Task: estimate the GGA-PBE result for YPtGa3(100) surface (space group I-4m2) (8.1 Å film).
Answer: calculated band gap E_g 0.00 eV

When SiO2 (P3221) is measured, the band gap is 9.0 eV (quartz, approximate).
Q: What does HSE06@PBE give for alpha-quartz silicon dioxide?
A: The calculated band gap E_g is 7.53 eV.

Q: What does PBEsol+D3(BJ)-ATM give for GaAl4PAs4 (space group R3m)?
A: The calculated band gap E_g is 1.13 eV.

Q: What does rSCAN give for Ti3TaNbRu5 (space group Pm)?
A: The calculated band gap E_g is 0.00 eV.

Q: What does HSE06@PBE give for a sheet of SnGeSb4Te8 (space group C2/m) (2 layers)?
A: The calculated band gap E_g is 0.59 eV.

Task: estimate the PW91 result for scheelite-type calcium selenate.
Answer: calculated band gap E_g 3.23 eV

Q: What does r²SCAN give for SrCaN(110) surface (space group P2/m) (6.3 Å film)?
A: The calculated band gap E_g is 0.00 eV.

Task: estimate the GGA-PBE result for InSc3Al2N6 (space group Cm).
Answer: calculated band gap E_g 2.42 eV